One impact of a neutral 25 eV Xe atom on Si(100)-(2×1) with Cl-saturated dimers (1 Cl on each dimer Si) (θ = 0°, impact point 0.1 Å from the uppermost Si atom, impact parameter 0.75 Å to an Cl at +1.9 Å and 0.10 Å to an Si at 0 Å relative to the top, Ts = 0 K, depth positive below the highest host atom, negative above) was studied in r2SCAN molecular dynamics (remark: one trajectory, not a mean), where its instantaneous penetration depth of the projectile at 63.2 fs equals -2.73 Å, its instantaneous penetration depth of the projectile at 81.3 fs equals -2.12 Å, its instantaneous penetration depth of the projectile at 201.2 fs equals -0.10 Å, its instantaneous penetration depth of the projectile at 363.2 fs equals -1.73 Å, its instantaneous penetration depth of the projectile at 459.2 fs equals -3.58 Å and its instantaneous penetration depth of the projectile at 579.2 fs equals -6.00 Å.